Simulation summary

Crystal; Space group; Functional; Conduction-band effective mass [m_0]
Li3TaO4; Pmn21; DFT-PBEsol; 0.66
C6H6GaIO2; P-1; HSE06+D3; 2.55